Calculations on Si(110) at 1 ML H coverage (one H on every top-layer Si) (A = 1.25 nm² per cell) with HSE06-D3(BJ)//r2SCAN+rVV10 yield a highest occupied level of the slab (relative to vacuum) of -5.52 eV and a lowest unoccupied level of the slab (relative to vacuum) of -3.02 eV.